First-principles data

compound, space group, theory, remark, result
KCdTl, P4/nmm, rev-vdW-DF2, -, density 5.74 g/cm^3; density of states at the Fermi level 0.702 per eV per atom
orthorhombic Ca4F7, Immm, r2SCAN+rVV10, -, heat of formation -4.05 eV per atom
rhombohedral CdSnI4, R-3m, optB86b-vdW, -, density 5.38 g/cm^3; energy above the lowest-energy combination of other phases 6 meV per atom
orthorhombic InNbWO6, Imma, HSE06, -, calculated minimum direct energy gap 3.31 eV
rhombohedral Na4HgP2, R-3m, "an independent-particle absorption spectrum (r2SCAN+rVV10, shifted to HSE06's gap)", -, theoretical maximum solar cell efficiency for a film 50 nm thick 7.3 %; birefringence at a wavelength of 589 nm 1.271; 589 nm refractive index 2.87; calculated blueshift of the optical absorption onset from the electronic band gap 0.48 eV
orthorhombic Tl2InI3, Cmmm, r2SCAN+rVV10, -, V/N 39.4 Å3/atom
trigonal CsHgCl3, P3_221, r2SCAN+rVV10, -, electron DOS mass 0.46 m_e; minimum directional electron effective mass 0.42 m_e; largest principal value of the conduction-band effective mass tensor 0.49 m_e; vertical energy gap from the conduction band edge to the next band up 2.56 eV; density of states effective mass of holes m_dh 1.96 m_e; minimum eigenvalue of the hole effective-mass tensor 0.87 m_e
Ti2O3F, Pnnm, r2SCAN+rVV10, -, V/N 10.4 Å3/atom
cubic LiAg2GaF6, Fm-3m, r²SCAN, without LO-TO splitting, ω_max(Γ) 571 cm-1
CsWF7, R3, r²SCAN, -, calculated band gap E_g 4.95 eV
monoclinic TlBa2TeO6, C2/m, r²SCAN, -, density 7.41 g/cm^3; energy above the lowest-energy combination of other phases 14 meV per atom; atomization energy per atom 4.53 eV per atom; density of states at the Fermi level 0.12 per eV per atom
orthorhombic GeTe (germanium telluride), Imm2, optB86b-vdW, -, net magnetic moment μ 0.00 Bohr magnetons per atom